HfZrGe2O8 (space group P422), -2.4% biaxial strain in the (001) plane | GGA-PBEsol | lattice constant a 4.975 Å | lattice constant c 4.763 Å | density 7.647 g/cm³ | mean distance to the nearest neighbour 1.849 Å | shortest distance from Ge to its first shell of neighbours 1.787 Å | longest distance from Ge to its first shell of neighbours 1.787 Å
Pd4GeSi (space group Pmmn) | GGA-PBE | volume 14.9 Å³/atom